* La2ScVS6 (P21/c): DFT-r2SCAN effective density of valence states at 300 K 3.8e+19 per cm³, distance to the next valence band of its spin 0.13 eV, distance to the valence top of the other spin 0.54 eV
* Fe5CaAs3 (#11): DFT-r2SCAN energy of formation -0.32 eV per atom
* Sr2BiGaTe5 (Cmc21): r2SCAN with spin–orbit coupling valence spin splitting 77 meV, conduction spin splitting 15 meV, conduction spin splitting coefficient α 0.75 eV Å
* In2Ni3Se2 (#166): DFT-r2SCAN reflectance (450 nm) 42 %, reflectance (550 nm) 46 %, reflectance (633 nm) 44 %, reflectance (650 nm) 43 %
* CaZn3 (Cmcm): DFT-r2SCAN absorption of a small sphere in water (400 to 700 nm) 16 μm²/μm³, absorption of a small sphere in water (700 to 1350 nm) 4.9 μm²/μm³
* Pu3PbRb3S8 (#166): r2SCAN+rVV10 states at the Fermi level 0.56 per eV per atom
* RhCo3Zr4 (#166): DFT-r2SCAN magnetisation 0.33 T, spin polarisation at Fermi level 51 %
* Co4MgSi6 (#121): DFT-r2SCAN unscreened plasma energy of free electrons 3.05 eV, least unscreened plasma energy over polarisations 1.79 eV, lowest plasmon 20.46 eV, sunlight absorbed by an opaque piece 56 %, daylight through a 10 nm film 30 %, width of hyperbolic range 0.00 eV
* CsCl-type AlSc: DFT-r2SCAN interband ε2 (3 eV) 13, interband ε2 (5 eV) 5.5
* VEu2SbO7 (#46): DFT-r2SCAN resistivity times mean free path along worst axis 131 ×10⁻¹⁶ Ω m², spin polarisation of current 100 %
* Y2Ni2Cu3 (C2/m): DFT-r2SCAN (remark: metallic, and in good metals electrons carry most of the heat) bulk over shear modulus 2.92, longitudinal sound speed 4.61 km/s, transverse sound speed 2.24 km/s, mean sound speed 2.51 km/s, Debye temperature 297 K, minimum lattice thermal conductivity 0.79 W/(m K)
* Mg23Nd6C (#225): DFT-r2SCAN plasma frequency 1.76 eV, rms Fermi velocity 2.16 ×10⁵ m/s, resistivity times mean free path 39.8 ×10⁻¹⁶ Ω m²